compound; space group; system; theory; remark; result
first intermediate in V–O bond rupture by aqueous HF2⁻ attack on a VO(OH)2–OVO(OH)2 cluster representing V2O5; -; "3 further explicit waters, etchant at 1 mol/L, a path on which the metal first binds the new group; at this point: with the bond whole and a new group other than water on the metal"; ωB97M-V/SMD//B3LYP-D4; -; "WBI of the V–O bond to the leaving group 0.86; q_IAO(central V) 1.48 e; IAO atomic charge on the departing O atom -0.81 e; Wiberg bond index (WBI) for the new V-F bond 0.64"
bare Ru(0001); -; "reaction SiH2(NEt2)2 → SiH(NEt2)2* + H* (SiH2(NEt2)2 = bis(diethylamino)silane) at a full inhibitor layer of aniline (bound by aniline → C6H6N* + ½ H2; 1.9 per nm²), 1.57 nm² cell"; r²SCAN+rVV10; -; "QTAIM charge of the reacting Ru atom at the transition state -0.26 e; QTAIM charge of the reacting Si atom at the transition state 2.27 e; QTAIM charge of the reacting H atom at the transition state -0.20 e"
C49 TiSi2; Cmcm; (110) top surface, current in that plane and perpendicular to [001], single crystal with fully diffuse surfaces; r²SCAN + a Boltzmann size-effect model; "not checked against measurements; its bulk resistivity comes from a calculation that missed its lab check"; "ρ(295 K) of a square wire, w = h = 5 nm 129 μΩ cm; ρ(295 K) of a square wire, w = h = 10 nm 82.9 μΩ cm; ρ(295 K) of a square wire, w = h = 20 nm 58.8 μΩ cm"
bare (100) face of TiN; -; O atom (bonded to H and C, and to Ti of the surface) of intact adsorbed MeOH, coverage 0.86 per nm²; RPBE ΔSCF on r²SCAN+rVV10 geometries; not checked against measurements; core-level O 1s binding-energy shift (relative to O bonded to H and C in gaseous MeOH, after adding the adsorbate-free surface's work function) -2.16 eV
an adlayer of C6H6 on W(110); -; 1.78 nm² cell; optB88-vdW//rev-vdW-DF2; "not checked against measurements; at best metastable in rev-vdW-DF2; a forced packing, past saturation"; mean adsorption energy per adsorbate at 3.4 per nm² (negative values mean binding) -1.36 eV
amorphous InGaZnO4 (cooled at 3 K/ps); -; "Ga atom (with a share of the trapped electrons; neighbours O at 1.83, 1.83 and 1.91 Å; nearest metal Zn at 2.57 Å; 1.46 Å from the defect) at an O vacancy (charge 0; the missing O was bonded to 2 In, 1 Ga and 1 Zn; nearest metals Ga at 1.5 Å, Zn at 1.8 Å, In at 2.0 Å, In at 2.5 Å and Zn at 3.3 Å)"; HSE06 on r²SCAN geometries; "such values missed their lab check; a learned potential made the glass; the sign means little, as η is near 1"; "C_Q(⁷¹Ga) 14.1 MHz; electric-field-gradient (EFG) asymmetry η 0.89"
rhombohedral Sr5Al9; R-3m, no. 166; r2SCAN structure; r²SCAN + spin-orbit coupling; -; "ρλ along the a axis at constant λ 18.9 ×10⁻¹⁶ Ω m²; (ρ₀λ)_c, constant mean free path 88.5 ×10⁻¹⁶ Ω m²; resistivity-mean free path product ρλ in the constant-λ approximation (from the orientationally averaged conductivity) 25.6 ×10⁻¹⁶ Ω m²"
cleavage of the Si–N bond in the silicon nitride model cluster Si(NHSiH3)2F-NHSiH3 by aqueous HF2⁻ in the presence of NH4⁺; -; 3 further explicit waters, etchant at 1 mol/L, its parts already together, associative path; ωB97M-V/C-PCM//B3LYP-D4; this method missed its lab check; relative free energy of the product complex (PC) at 25 °C, with the sum of the isolated reactants set to zero -38.3 kJ/mol
free-standing Hf0.5Zr0.5O2 slab (parent phase: polar orthorhombic Pca21, orientation: (111), cation layers: 5); -; polar axis c, Hf and Zr in alternate planes, with 1 × (O added as a peroxide) on each face per 45 Å² cell; r²SCAN+rVV10; not checked against measurements; "average Bader charge per cation in cation layer 1 from the P+ surface 2.65 e; average Bader charge per cation in cation layer 2 from the P+ surface 2.67 e; average Bader charge per cation in cation layer 3 from the P+ surface 2.67 e; average Bader charge per cation in cation layer 4 from the P+ surface 2.68 e; average Bader charge per cation in cation layer 5 from the P+ surface 2.65 e"
the gas-phase ion-pair formation e⁻ + SeF → Se⁺ + F⁻ + e⁻; -; -; B2GP-PLYP-D3(BJ)//ωB97X-D3(BJ); not checked against measurements; thermodynamic energy threshold E_thr at 0 K 9.62 eV
layered h-GaN (constrained flat) with 25% Sc on the cation sublattice and the dopants restricted to every other c-plane; -; stress-free, Ga36Sc12N48 cell; HSE06 on r²SCAN+rVV10 geometries; not checked against measurements; "highest occupied level relative to that of the wurtzite phase, aligned at the anions 0.83 eV; shift of the conduction band minimum from its wurtzite-phase value, referenced to the anions -0.44 eV"
N on O's site in amorphous In-Ga oxide (In:Ga = 3:1); -; mean over sites; DFT (r2SCAN); "a learned potential made the glass; not checked against measurements, and a related check on crystals missed; a single hole may be bound too weakly"; "(+/0) CTL below the CBM 0.29 eV; (0/-) CTL below the CBM 0.37 eV; (+/0) CTL above the VBM 1.01 eV; (0/-) CTL above the VBM 0.92 eV"
TaF5 + CH3OH → Ta(CH3O)F4 + HF TS (protolysis, gas phase); -; singlet path; ωB97X-D3(BJ); -; "interatomic distance R(Ta-F) of the cleaving bond 2.23 Å; Ta-F Mayer bond order (breaking bond) 0.39; interatomic distance R(H-O) of the cleaving bond 1.38 Å; H-O Mayer bond order (breaking bond) 0.28; Ta-O distance (forming bond) 2.00 Å; Mayer bond order of the developing tantalum–oxygen bond 0.81"
wurtzite GaN alloyed with Zn and W at 12.5% and 4.17% of the cation sites, respectively; -; stress-free, one quasi-random Ga40Zn6W2N48 cell, single domain; r²SCAN+rVV10; not checked against measurements; "piezoelectric coefficient e33 0.80 C/m2; piezoelectric coefficient e31 -0.42 C/m2; piezoelectric coefficient e15 -0.26 C/m2; clamped-film piezoelectric coefficient e31,f -0.64 C/m2"
epitaxial W film lattice-matched in plane to the bare TaC(100) substrate; -; -; RPBE; the same calculation in r2SCAN+rVV10 missed its lab check on wetting; "incremental formation energy per atom of layer 1 vs. unstrained bulk metal (negative values indicate wetting) 1.82 eV; formation energy per atom of monolayer 2 relative to the unstrained bulk metal -0.32 eV; formation energy per atom of monolayer 3 relative to the unstrained bulk metal 0.30 eV; change in surface energy on adding the first monolayer, relative to the bulk metal 2.93 J m-2; binding energy per atom of the first monolayer relative to free atoms (positive = bound) 5.84 eV"
ZnO (P63mc) with Si on 2.78% of the Zn sites (1.2×10²¹ cm⁻³); -; periodic array of neutral dopants, at the undoped r2SCAN lattice, no spin-orbit coupling; LAK on r²SCAN geometries; the same calculation in HSE06 missed its lab check; "Moss–Burstein shift from rigid-band filling of the pure host to the same electron concentration 1.856 eV; optical mass for the same number of electrons added to the frozen bands of the undoped host 0.561 m_e; bare plasma frequency ωp of the pristine host under rigid-band n-type doping to the same carrier density 2.40 eV"
graphite (C); P6_3/mmc, no. 194; -; rev-vdW-DF2; -; "maximum phonon frequency without LO-TO splitting 1600 1/cm; phonon zero-point energy 0.170 eV atom⁻¹; vibrational entropy S_vib(298 K), per mol f.u. 5.8 J/(mol K)"
zinc blende Al0.75Sc0.25N with Ga on 50% of the cation sites; -; stress-free, one quasi-random Ga24Sc12Al12N48 cell; DFT (r2SCAN); -; lattice constant a 4.560 Å
Al atom dissolved interstitially in amorphous MgAl2O4; -; charge +1, Fermi level at mid-gap, mean over cells' lowest sites; DD-PBE0 on r²SCAN geometries; "not checked against measurements; a learned potential made the glass"; E_sol vs. isolated Al atom -3.21 eV
the second transition state in the aqueous cleavage of the Si-O bond of Si(OH)2F-OSiH3 (a cluster model of SiO2) by acid hydrolysis with H3O⁺; -; "no further explicit waters, etchant at 1 mol/L, associative path; at this point: Si-O breaks"; ωB97M-V/SMD//B3LYP-D4; -; "WBI of the Si–O bond to the leaving group 0.04; q_IAO(central Si) 2.06 e; IAO atomic charge on the departing O atom -0.88 e"
interstitial H in amorphous In-Ga-Zn-O with an In:Ga:Zn atomic ratio of 1:2:1; -; 171-atom sample no. 7; DD-PBE0; "a learned potential made the glass; the activation energy is too high, to judge by measurements"; long-range diffusion barrier relative to the most stable site, q = +1 1.31 eV
hydrogen–cadmium neutral-atom pair in isolation; -; lowest electronic state found, spin-unrestricted; scalar-relativistic r²SCAN; -; "total spin squared ⟨S²⟩ at an interatomic distance of 0.6 Å 0.76; total spin squared ⟨S²⟩ at an interatomic distance of 0.7 Å 0.76; total spin squared ⟨S²⟩ at an interatomic distance of 0.8 Å 0.75; total spin squared ⟨S²⟩ at an interatomic distance of 0.9 Å 0.75; total spin squared ⟨S²⟩ at an interatomic distance of 1 Å 0.75; total spin squared ⟨S²⟩ at an interatomic distance of 1.1 Å 0.75"
Zr-alloyed CaTiO3 perovskite with 1 Zr on the Ti sublattice per 8 formula units; -; stress-free, space group P1, pseudocubic axes a ≤ b ≤ c; PBEsol on r²SCAN+rVV10 geometries; not checked against measurements; "mean Born effective charge Z*aa of Ca 2.41 e; mean Born effective charge Z*bb of Ca 2.46 e; average Born effective charge of Ca along the c axis 2.45 e; mean Born effective charge Z*aa of Ti 6.68 e; mean Born effective charge Z*bb of Ti 6.64 e; average Born effective charge of Ti along the c axis 6.52 e"
gaseous TiCl3(OiPr)⁺; -; doublet, cation of: trichloro(isopropoxo)titanium; ωB97X-D3(BJ); the ion is at best metastable; maximum bond angle θ(Cl-Ti-O) 109 °